α-cristobalite SiO2(101) with 4.9 single Si-OH groups per nm², reaction O-Sn(NMe2)3* + H2O + H2O → O-Sn(NMe2)2(OH)* + HNMe2 + H2O (co-reactant's ligand exchange; following O-H* + Sn(NMe2)4 → O-Sn(NMe2)3* + HNMe2; the grafted Sn is bonded to one O of the surface), 1.63 nm² surface cell; r2SCAN+rVV10 (remark: not checked against measurements); co-adsorption energy of both molecules before reaction (negative if bound) -1.25 eV; reaction energy (from the separated reactants to the separated products) -0.23 eV; reaction energy (from the separated reactants to the separated products, at the best site found) -0.32 eV; reaction energy (from the separated reactants to the adsorbed products, before desorption) -1.73 eV; desorption energy of both gaseous products 1.49 eV